Computed values

1. AlMe2Cl adsorbed on α-quartz SiO2(0001) with 9.7 F per nm², undissociated, 0.70 molecules/nm²: r2SCAN+rVV10 (remark: not checked against measurements; at best metastable, as a reacted form is lower in r2SCAN+rVV10) adsorption energy referenced to ½ [Me2AlCl]2 0.16 eV
2. antimony-doped R3m InGaZnO$_{4}$ with a dopant concentration of 1.4×10²¹ cm⁻³ (11.1% of the indium sites), crystal with separate Ga and Zn layers, neutral dopants in a periodic supercell, undoped r2SCAN lattice parameters, without SOC: DFT (r2SCAN) (remark: not checked against measurements) calculated mean energy of the Sb s level in the gap (above the valence band edge) 1.55 eV, calculated bottom of the Sb s level in the gap (above the valence band edge) 1.35 eV, calculated top of the Sb s level in the gap (above the valence band edge) 1.63 eV, filling of the Sb s level in the gap 100 %, share on Sb of the Sb s level in the gap 31 %
3. CaCu5-type YCu5 (space group P6/mmm): RPBE (remark: not checked against measurements) A$_{FS}$ (sum of spin-up and spin-down) 30.5 Å⁻², ⟨v$_{F}$⟩ 6.68 ×10⁵ m/s, electronic density of states at the Fermi energy, N(E$_{F}$) 0.472 states/(eV atom)
4. NbSi$_{2}$ film grown by thermal ALD from successive Nb(CH$_{3}$)$_{3}$Cl$_{2}$, SiCl$_{4}$ and H$_{2}$ exposures, in that order, on Si-terminated NbSi$_{2}$(10$\bar{1}$2), doses: 10 Pa for 2 s then 100 Pa for 10 s then 100 Pa for 10 s, with 5 s purges: a mean-field microkinetic model on rev-vdW-DF2 (worse than guessing on published processes) (remark: this model missed its lab check; the model has no sink for the precursor's carbon, so any that stays limits growth; some by-products' volatility is assumed; saturation is unsure, as dense layers rebuild the surface; no growth of NbSi2, with solid C favoured; that may be false, as this functional puts deposition too far uphill) net Nb GPC at 300 °C 0.10 atoms/nm², net Si GPC at 300 °C 0.062 atoms/nm²
5. 4H-silicon carbide (space group P6$_{3}$mc, hexagonal), Mo dopant on a C site ($\mathrm{Mo_{C}}$), Wyckoff 2b, 4 × Si at ⟨d⟩ = 1.88 Å, all Δμ = 0 relative to the elements: hybrid DFT (HSE06) (remark: a hybrid suits this metal reservoir poorly; not checked against measurements) defect formation enthalpy with the Fermi energy at midgap 7.83 eV, stable charge state q at midgap E$_{F}$ 1 e, formation energy in the +3 charge state with the Fermi level at the valence band maximum 4.60 eV, formation energy in the +2 charge state with the Fermi level at the valence band maximum 5.03 eV, formation energy in the +1 charge state with the Fermi level at the valence band maximum 6.26 eV, formation energy in the 0 charge state with the Fermi level at the valence band maximum 7.96 eV
6. the gas-phase dissociation Sn(vinyl)2⁺ → Sn(vinyl) + C2H3⁺: ωB97M-V//ωB97X-D3(BJ) (remark: not checked against measurements) fragmentation energy at 0 K 3.52 eV
7. gas-phase abstraction Pt(CH3)2(cod) + H → Pt(CH2)(CH3)(cod) + H2, cod: 1,5-cyclooctadiene: transition-state theory with Eckart tunneling on ωB97M-V//ωB97X-D3(BJ) (remark: not checked against measurements) base-10 logarithm of the high-pressure-limit probability of reaction per collision at 100 °C -5.1, base-10 logarithm of the high-pressure-limit probability of reaction per collision at 200 °C -4.6, base-10 logarithm of the high-pressure-limit probability of reaction per collision at 300 °C -4.2, base-10 logarithm of the high-pressure-limit probability of reaction per collision at 400 °C -3.9
8. YAl$_{3}$N$_{4}$ (space group Cm, monoclinic), Co dopant on an Al site ($\mathrm{Co_{Al}}$), ordered-alloy cell, site 2a, N coordination number 4, mean interatomic distance to these N atoms 1.96 Å: DD-RSH-CAM (remark: a further charge may be stable; this method missed its lab check) most positive stable charge state 2 e, lowest stable charge state -1 e